DFT results

compound; case; functional; remark; defect segregation energy with respect to bulk Al3Sc (negative = bound) [eV]
diffusion of the interstitial O along the coincidence interface of Al3Sc(111) with N-terminated WC-type TaN(0001); matched at 1:4 surface cells, rotated by 0°, TaN strained by -1.6% and -1.6%; RPBE; "the same calculation in r2SCAN missed its lab check; an idealized interface"; -0.98